First-principles data

With r²SCAN, we obtain for LiMoIr6 in P-6m2 a formation enthalpy of -0.2 eV per atom.

With optB86b-vdW, we obtain for CsTaTe3 in P6_3/mmc a formation enthalpy of -0.6 eV per atom.

Calculations on BVO in Pmn2_1 with r²SCAN yield a formation enthalpy of -2.1 eV per atom.

Calculations on ordered HgTaSe0.5S1.5 in Pc with r²SCAN+rVV10 yield a formation enthalpy of -0.9 eV per atom.

With r²SCAN, we obtain for cubic bismuth tetroxide a formation enthalpy of -0.9 eV per atom.

Calculations on Li2MgGeO4 in C2/m with PBEsol yield a formation enthalpy of -2.2 eV per atom.

Calculations on Ba2BeF6 in Fm-3m with HSE06 yield a formation enthalpy of -3.7 eV per atom.

With HSE06, we obtain for AlGeSbO6 in P312 a formation enthalpy of -2.0 eV per atom.